| formula | case | method | remark | result |
|---|---|---|---|---|
| surface reaction CH3CH2I_ads → CH2CH2I_ads + H_ads on Ir(111) with 2.9 × 10¹⁴ cm⁻² of preadsorbed PF3 | 1.03 nm² cell | r2SCAN+rVV10//rev-vdW-DF2 | the same calculation in rev-vdW-DF2 missed its lab check on clean surfaces' barriers; any barrier to entering the layer is left out | energy of the transition state relative to the gas-phase reactant -0.46 eV |
| Al_Si near the Si3N4/Al0.25Ga0.75N heterointerface on the polar faces | 0.8 Å into the amorphous Si3N4 from interface 2, the N face, (000-1), of Al0.25Ga0.75N against Si3N4, at a site bonded to 4 N | HSE06 | one site in one model; this method missed its lab check | isotropic N-14 hyperfine coupling of the atom with the most spin (charge state 0) 34.5 MHz |
| an adlayer of CH3C on Rh(100) | 1.16 nm² cell | rev-vdW-DF2 | - | mean formation energy per adsorbate (10.3 per nm², against CH4(g) and H2(g)) 1.49 eV |
| Al0.25Ga0.75N coherently grown on (0001)-oriented GaN | N atom (bonded to 1 H at 1.00 Å and 3 Ga at 1.95 Å; bonded to the added H; 1.2 Å into the Al0.25Ga0.75N from the interface at the Ga face (0001) of GaN) at interstitial H (charge +1; 0.2 Å into the Al0.25Ga0.75N from the interface at the Ga face (0001) of GaN) in a stack | HSE06 ΔSCF | atoms' shifts narrowly missed their lab check; one small model of the interface; the alloy is an ordered stand-in | core-level N 1s binding-energy shift (relative to the same atom without the defect) 1.27 eV |
| ferroelectric orthorhombic HfO2 | Al-Al pair (Al_Hf–Al_Hf), charge -1, spin 1/2, about C1 symmetry | DD-PBE0 on HSE06 geometries | this charge is never the stable one; the electron may be partly the host's own | net spin on all the Al atoms -0.01 electrons; net spin on all the Hf atoms -0.01 electrons; net spin on all the O atoms 1.02 electrons |
| amorphous mixed oxide of indium, gallium and zinc in the atomic proportions 4:1:1 | O atom (bonded to 3 In and 1 Ga; 3.65 Å from the defect) at interstitial H (charge -1; as a hydroxyl; nearest metals Zn at 2.4 Å, In at 2.5 Å, Zn at 2.7 Å, In at 2.8 Å and In at 3.0 Å) | HSE06 on r2SCAN geometries | such values missed their lab check; a learned potential made the glass; it may ionize in a larger cell; metals trap two of the electrons, and in HSE06 such forms are almost never as stable as charge +1 | quadrupole coupling C_Q of ¹⁷O -3.02 MHz |
| amorphous In-Ga-Zn oxide (In:Ga:Zn = 1:2:1) | O vacancy with one H 2.0 Å away (charge 0; as H on metal; the missing O was bonded to 2 Ga and 1 Zn; the metals nearest to the vacant site are Ga at 1.6 Å, Zn at 2.1 Å, Ga at 2.3 Å, Ga at 3.1 Å and Zn at 3.1 Å) | r2SCAN | not checked against measurements; a learned potential made the glass; this form is never the stable one in HSE06 | standard deviation of the whole ESR pattern from In, Ga and H hyperfine splittings 58.0 mT; standard deviation of the whole ESR pattern from In, Ga and H hyperfine splittings (without the nucleus that adds most) 4.6 mT; participation ratio of the spin (as a share of a cell of about 170 atoms) 0.041 |
| Q³ α-cristobalite SiO2(101) surface (4.9 SiOH nm⁻²) | band of the Si-O stretch of OH bonded to Si (mixed with the motion of the slab's own bonds; 2 modes per cell) at the reacting site before the step O-HfCl3* + tBuOH → O-HfCl2(OtBu)* + HCl (earlier: HfCl4 binds at O-H and loses Cl as HCl), 1.6 nm² cell | rev-vdW-DF2 | such values missed their lab check in r2SCAN+rVV10 | harmonic wavenumber (intensity-weighted mean) 957 cm-1 |
| H-terminated 4H-SiC(000-1), one H per top C atom | etch step (*Si)3CH + F(g) → (*Si)3C• + HF(g) (F• taking H), 0.98 nm² cell | r2SCAN+rVV10 | on the hexagonally stacked one of this polytype's two terraces; the gas has taken charge in one state, which semilocal DFT tends to put too low | zero-point correction to the adsorption energy before reaction -0.02 eV |
| isolated Au_ad on Cu(110) (biaxial tension, ε = 3%) | - | r2SCAN+rVV10 | not checked against measurements | hopping diffusion barrier in the easiest direction 0.376 eV; hopping diffusion barrier in the second easiest direction 1.183 eV; barrier for exchange with a surface atom 0.409 eV |
| Nb_5 cluster on the clean wurtzite ZnO(10-10) surface | unreacted with the surface | PBEsol | the same calculation in r2SCAN+rVV10 missed its lab check; a larger cell may hold a lower, longer shape; rests on an intact structure that is metastable against reacting with the surface; the flat form isn't level | energy of the heaped or upright form less the flat-lying form -0.56 eV |
| β-Si3N4(0001) surface with 6.0 NH2/nm² and 6.0 NH/nm² | reaction N-H* + Sn(tBu)(NMe2)3 → N-Sn(tBu)(NMe2)2* + HNMe2 (first ligand exchange), 1.50 nm² cell | RPBE//r2SCAN+rVV10 | not checked against measurements | adsorption energy before reaction (negative if bound) 0.43 eV; reaction energy (from the separated reactants to the separated products) 0.49 eV; reaction energy (from the separated reactants to the adsorbed products, before desorption) 2.38 eV |
| perovskite BaZrO3 supercell of 8 formula units with 1 Zr vacancy and 2 O vacancies | lowest arrangement found, stress-free, space group Pm, pseudocubic axes a ≤ b ≤ c, single domain at 0 K and fixed strain | LDA | not checked against measurements; the cell is polar, so this may be a frozen ferroelectric's response | permittivity between fields of ±1 MV/cm (along a) 53.0; polarization induced by 1 MV/cm (along a, in the stiffer sense) 4.56 μC/cm²; energy density stored at 1 MV/cm (along a, in the stiffer sense) 2.24 J/cm³; polarization induced by 1 MV/cm (along a, in the softer sense) 4.64 μC/cm²; energy density stored at 1 MV/cm (along a, in the softer sense) 2.28 J/cm³ |
| Co(CH2CHCH)(CO)3(a) → Co(CO)3(a) + CH2CHCH(a), CoSi2(110), Co/Si termination | - | rev-vdW-DF2 | this method missed its lab check; further bonds break past the saddle | activation barrier from the adsorbed reactant 0.20 eV |
| cleavage of hydrogen from surface-bound H2O, with OH and H both staying adsorbed, on NiAl(100) terminated by aluminum | - | optB88-vdW//rev-vdW-DF2 | not checked against measurements | reaction energy (each species adsorbed separately) -1.68 eV |
| bare RuAl(110) surface | ordered monolayer of the sulfonic acid C6H6O3S (R-SO3H → RSO3* + ½ H2, R = phenyl), 3.19 molecules per nm², 2 per cell | rev-vdW-DF2 | not checked against measurements; r2SCAN+rVV10's magnetism here may be an artefact; a ring has leant over, and binds through its carbons | reaction energy per molecule (from the uncoated surface and the gas, negative if favourable) -2.11 eV; reaction energy per area (from the uncoated surface and the gas, negative if favourable) -6.7 eV/nm² |